Simulation summary

| formula | case | functional | remark | result |
|---|---|---|---|---|
| H2O on Cp-precovered Mo(110) (2.3 Cp/nm²) | surface cell area 1.75 nm² | RPBE//rev-vdW-DF2 | the same calculation in rev-vdW-DF2 missed its lab check on clean surfaces | adsorption energy (negative if bound) -0.01 eV |
| CrB-type NbB | Fuchs–Sondheimer p = 0, no grain-boundary scattering, averaged over orientations | r2SCAN + spin-orbit coupling + a Boltzmann size-effect model | not checked against measurements; its bulk resistivity comes from a calculation that missed its lab check | thin-film resistivity at 295 K (5 nm thick) 24.1 μΩ cm; thin-film resistivity at 295 K (10 nm thick) 17.5 μΩ cm; thin-film resistivity at 295 K (20 nm thick) 13.8 μΩ cm; thin-film resistivity at 295 K (50 nm thick) 11.5 μΩ cm |
| Σ5 (310)[001] symmetric tilt grain boundary in rutile SnO2 | - | PBEsol | from thin grains and few k-points, so it can be tenths of an eV off | highest occupied level relative to the bulk valence band maximum -0.01 eV; lowest empty level relative to the bulk conduction band minimum -0.04 eV |
| polar orthorhombic (Pca21) ZrO2 with Ga on 6.25% of the cation sites and compensating vacancies on 1.56% of the O sites | (001) film at +1% biaxial strain, one quasi-random Zr30Ga2O63 cell | r2SCAN+rVV10 | not checked against measurements | lattice constant a 5.314 Å; lattice constant b 5.101 Å; lattice constant c 5.049 Å |
| gas-phase abstraction Ru(cymene)(chd) + H → Ru(cyclo[CH2CHCHCHCHCH])(cymene) + H2 | chd: 1,3-cyclohexadiene, cymene: p-cymene | transition-state theory with Eckart tunneling on PW6B95-D3(BJ)//ωB97X-D3(BJ) | not checked against measurements | log10 of the rate constant in cm³ molecule⁻¹ s⁻¹ (100 °C, high-pressure limit) -11.7; log10 of the rate constant in cm³ molecule⁻¹ s⁻¹ (200 °C, high-pressure limit) -11.6; log10 of the rate constant in cm³ molecule⁻¹ s⁻¹ (300 °C, high-pressure limit) -11.4; log10 of the rate constant in cm³ molecule⁻¹ s⁻¹ (400 °C, high-pressure limit) -11.3 |
| H2S on unpassivated ZrN(100) | molecularly adsorbed at 0.73 per nm² | r2SCAN+rVV10 | the program warned about an electronic state; at best metastable, as a reacted form is lower in r2SCAN+rVV10 | net Bader charge on the adsorbate -0.05 e; work function change on adsorption -0.02 eV |
| pristine β-Si3N4(0001) | Hf atom (bonded to 9 N of the surface) of the adsorbed product of the step HfCl3* → HfCl2* + Cl* (earlier: HfCl4 dissociates at its bond to Cl), adsorbed at a surface density of 0.67 × 10¹⁴ per cm² | r2SCAN ΔSCF on r2SCAN+rVV10 geometries | not checked against measurements; the surface is metastable, as it has a lower form; the product may have lower forms; less sure for a transition metal in a compound | initial-state part of the Hf 4f7/2 shift (relative to Hf bonded to 4 Cl in gaseous HfCl4) -0.23 eV |
| GaN | iron in an interstitial position (Fe_i), charge +1, spin 3/2, about C3v symmetry, nucleus: Ga with 4 N at 1.94 to 1.95 Å, 3.83 Å from the atom with the most spin, mean of 3 alike | PBEsol on HSE06 geometries | - | quadrupole coupling eQVzz/h of ⁶⁹Ga -3.70 MHz; net spin on the atom (in its Voronoi cell) 0.002 electrons |